Simulation summary

Compound; Symmetry; Case; Method; Remark; Ionisation energy [eV]
(100) orthorhombic Zn3CdMgTe5 surface; Imm2; 6.6 Å film; hybrid DFT (HSE06); -; 5.7
MgBaS2; -; (001)-cut slab, about 9 Å thick (on the ordered crystal's own axes); WC; -; 4.2
BiSb2GaSe6; -; neutral Sb vacancy (V_Sb) (5-fold site) in a sheet, 20-atom cell; HSEsol; doubtful; 6.0
(010) monoclinic Si2GeN4 surface; P21/m; 5.9 Å film; hybrid DFT (HSE06); -; 6.9
(100) tetragonal GaIn2As2Sb surface; I-4m2; 4.3 Å film; DFT (r2SCAN); -; 4.9
(010) orthorhombic Cu2GeS3 surface; Fdd2; 5.6 Å film; hybrid DFT (HSE06); -; 5.8
GeSc2Te4; I-4m2; (100) surface, 5.9 Å film; DFT (r2SCAN); -; 5.1
(100) tetragonal Al2GaBN4 surface; I-4; 10.6 Å film; r2SCAN+D3(BJ)-ATM; doubtful: a missing or small moment may come from starting with too little spin, or none; 6.0
NaLi2LaP2; P-3m1; (11-20) surface, 6.4 Å film; optB88-vdW; -; 3.7
K2W2O7; P21/c; (010) surface, 13.7 Å film; DFT-PBEsol; -; 5.6
(110) vacancy-ordered double perovskite PdRb2Br6 surface; -; 3.6 Å film; hybrid DFT (HSE06); -; 7.1
Ga2PAs; -; (010) film, about 14 Å thick ({11-20} on the underlying hexagonal axes); DFT-PBEsol; -; 4.9
(010) monoclinic Bi2ScS4Cl surface; C2/m; 9.8 Å film; r2SCAN+D3(BJ)-ATM; -; 6.0
(001) orthorhombic SnGe2 surface; Cmcm; 3.4 Å film, hydrogen-capped; DFT-PBEsol; -; 4.3
(11-20) rhombohedral AlGa3As3Sb surface; R3m; 10.2 Å film; DFT-PBEsol; -; 4.9
(110) tetragonal Pb4SSe2Te surface; P4/mmm; 12.3 Å film; hybrid DFT (HSE06); -; 4.5
(11-20) trigonal GaNiTlF6 surface; P312; 10.4 Å film; SOGGA; -; 6.1
(010) monoclinic ScYLa2O6 surface; P21/c; 5.9 Å film; DFT-PBEsol; -; 5.3
CsLiCu2Br4; I222; (001) surface, 13.5 Å film; hybrid DFT (HSE06); -; 6.4
(001) orthorhombic Rb4CsBr5 surface; Immm; 12.2 Å film; DFT (LDA); -; 5.5
ZnMoN2; P63/mmc; (11-20) surface, 4.3 Å film; r2SCAN+rVV10; -; 4.4
trigonal Mn2GeI6; P-31m; two-dimensional (2D) nanosheet, 2 layers; DFT (LDA); not the ground state; 5.5
(010) monoclinic CuCsAs surface; C2/m; 6.2 Å film; DFT (r2SCAN); -; 3.1
Sn2Ge3SeTe4; Imm2; (010) surface, 12.0 Å film; DFT (r2SCAN); -; 3.8
MnS2O6F2; P-3; sheet, 1 layer; HSE06+D3(BJ); -; 7.9
MgMoO4; C2/c; sheet, 2 layers; r2SCAN+D3(BJ); -; 8.4
SiSn; Pmna; (100) surface, 6.3 Å film, hydrogen-capped; hybrid DFT (HSE06); -; 5.0
(100) orthorhombic PtSnO4 surface; Cmmm; 6.5 Å film; DFT-PBEsol; -; 6.4
(001) pyroxene-type GaBiO3 surface; -; 19.8 Å film; vdW-DF; -; 4.8
(010) monoclinic VCuO3 surface; Cm; 6.3 Å film; vdW-DF2; -; 5.5
(11-20) rhombohedral SnCdCl6 surface; R-3; 9.4 Å film; DFT (r2SCAN); -; 7.8
RaMg2S3; Immm; (010) surface, 5.2 Å film; r2SCAN+D4; -; 5.5